We ran r2SCAN meta-GGA on orthorhombic Ca4PdZn3 [No. 25] and found that its atomic volume is 25.4 Å^3/atom.